Computed values

Within r²SCAN+rVV10, Rh2PtInB (P4/mmm) (on the lattice of Rh2NiInB) (remark: doubtful: the average over energy may be far from the value at the Fermi level itself, and can even change the other way) is found to have a density of states within about 0.2 eV of the Fermi level of 0.184 states/eV per atom.
Within MN15-L, TiO3 (P6322) (on the lattice of IrO3) is found to have a density of states within about 0.2 eV of the Fermi level of 0.143 states/eV per atom, a spin polarisation near the Fermi level of -100 % and a largest spin moment on one atom of 0.706 μB.
PdPtH6 (R-3) (+1.6% biaxial strain in the (10-10) plane, other dimensions held) was studied in r2SCAN meta-GGA, where its density of states within about 0.2 eV of the Fermi level equals 0.124 states/eV per atom, its energy relative to the unstrained cell equals 1.196 meV/atom and its mean in-plane stress, positive in tension equals 1.410 GPa.
Within HSE06 hybrid DFT, SrAg2Ga (No. 166) is found to have a density of states within about 0.2 eV of the Fermi level of 0.410 states/eV per atom, a mean Fermi velocity of 7.924 10⁵ m/s, a shear modulus (Hill average) of 21.03 GPa, a Young's modulus (Hill average) of 54.06 GPa, a Poisson's ratio (Hill average) of 0.285 and a longitudinal speed of sound in a polycrystal of 3.366 km/s.
Within HSEsol, V2TaIr (No. 131) is found to have a density of states within about 0.2 eV of the Fermi level of 0.376 states/eV per atom.
Within r2SCAN meta-GGA, Pt3Au2 (No. 166) (+1.5% shear, axes [11-20] and [0001]) is found to have a density of states within about 0.2 eV of the Fermi level of 0.928 states/eV per atom, an energy relative to the unstrained cell of 0.276 meV/atom and a shear stress of 0.383 GPa.
Ru4CoAl5 (No. 123) was studied in optB88-vdW, where its density of states within about 0.2 eV of the Fermi level equals 0.736 states/eV per atom.
BaMg4Pb2Si (P4/mmm) was studied in HSE06 hybrid DFT, where its density of states within about 0.2 eV of the Fermi level equals 0.196 states/eV per atom, its shear modulus (Hill average) equals 26.35 GPa, its Young's modulus (Hill average) equals 65.44 GPa, its elastic constant C11 equals 77.06 GPa, its elastic constant C12 equals 22.44 GPa and its elastic constant C13 equals 28.84 GPa.
IrNi2GaB (No. 123) was studied in LDA (VWN), where its density of states within about 0.2 eV of the Fermi level equals 0.534 states/eV per atom.
Within PBEsol+SOC, TiCo2Pt (No. 123) (-0.75% isotropic strain within the (001) plane) is found to have a density of states within about 0.2 eV of the Fermi level of 0.892 states/eV per atom, a largest spin moment on one atom of 1.074 μB and a largest orbital moment on one atom, in size of 0.065 μB.
Within DFT (PBEsol), LuZn2In (No. 225) is found to have a density of states within about 0.2 eV of the Fermi level of 0.228 states/eV per atom, a mean Fermi velocity of 5.986 10⁵ m/s, a shear modulus (Hill average) of 24.08 GPa, a Young's modulus (Hill average) of 65.12 GPa, an elastic constant C11 of 97.63 GPa and an elastic constant C12 of 61.33 GPa.
Zr2AuZn (No. 123) was studied in HSE06 hybrid DFT, where its density of states within about 0.2 eV of the Fermi level equals 0.752 states/eV per atom and its mean Fermi velocity equals 4.107 10⁵ m/s.
Within DFT (PBEsol), ZrMo3C4 (I4/mmm) is found to have a density of states within about 0.2 eV of the Fermi level of 0.544 states/eV per atom, a shear modulus (Hill average) of 152.5 GPa, a Young's modulus (Hill average) of 395.3 GPa, an elastic constant C11 of 658.4 GPa, an elastic constant C12 of 155.3 GPa and an elastic constant C13 of 147.8 GPa.
zinc silicon arsenide (ZnSiAs2) (No. 160) (+2% isotropic strain within the (11-20) plane) was studied in r2SCAN meta-GGA, where its density of states within about 0.2 eV of the Fermi level equals 0.111 states/eV per atom, its energy relative to the unstrained cell equals 6.561 meV/atom and its mean in-plane stress, positive in tension equals 2.414 GPa.
Within WC, Ta3Au2 (No. 139) is found to have a density of states within about 0.2 eV of the Fermi level of 0.612 states/eV per atom.
TiSeTe (No. 12) (cell parameters taken from HfSeTe) was studied in r²SCAN+rVV10, where its density of states within about 0.2 eV of the Fermi level equals 0.301 states/eV per atom.
MoRuIrO6 (No. 156) (-0.5% isotropic strain within the (0001) plane) was studied in DFT (PBEsol), where its density of states within about 0.2 eV of the Fermi level equals 0.312 states/eV per atom, its spin polarisation near the Fermi level equals -8.18 %, its largest spin moment on one atom equals 1.245 μB, its energy relative to the unstrained cell equals 0.831 meV/atom and its mean in-plane stress, positive in tension equals -2.652 GPa.
Within rev-vdW-DF2, LaPtZn (No. 187) is found to have a density of states within about 0.2 eV of the Fermi level of 0.621 states/eV per atom, a mean Fermi velocity of 4.906 10⁵ m/s, a shear modulus (Hill average) of 15.26 GPa, a Young's modulus (Hill average) of 43.26 GPa, an elastic constant C11 of 129.6 GPa and an elastic constant C12 of 116.5 GPa.
Within MN15-L, BaMg2Cu2 (No. 139) is found to have a density of states within about 0.2 eV of the Fermi level of 0.596 states/eV per atom.
Within DFT (PBEsol), Zr4NiGa (No. 97) is found to have a density of states within about 0.2 eV of the Fermi level of 1.125 states/eV per atom, a shear modulus (Hill average) of 24.16 GPa, a Young's modulus (Hill average) of 67.98 GPa, an elastic constant C11 of 175.0 GPa, an elastic constant C12 of 99.41 GPa and an elastic constant C13 of 100.5 GPa.
SnMoS3Te (No. 156) (pressure: 4 GPa) was studied in rVV10 (remark: doubtful), where its density of states within about 0.2 eV of the Fermi level equals 0.449 states/eV per atom.
Zr2BiSb (No. 160) (ε_[0001] = -1.5%, uniaxial) was studied in AM05, where its density of states within about 0.2 eV of the Fermi level equals 0.308 states/eV per atom and its mean Fermi velocity equals 2.946 10⁵ m/s.
strontium digallide (SrGa2) (No. 191) was studied in DFT (PBEsol), where its density of states within about 0.2 eV of the Fermi level equals 0.460 states/eV per atom, its mean Fermi velocity equals 5.234 10⁵ m/s, its Drude plasma energy (mean over directions) equals 3.916 eV, its Drude plasma energy (in the basal plane) equals 4.345 eV, its Drude plasma energy (along c) equals 2.869 eV and its resistivity times mean free path, ρλ (mean over directions) equals 19.48 10⁻¹⁶ Ω m².
HfMoSe3Te (No. 156) (cell parameters taken from TiMoSe3Te) was studied in revTPSS, where its density of states within about 0.2 eV of the Fermi level equals 0.236 states/eV per atom.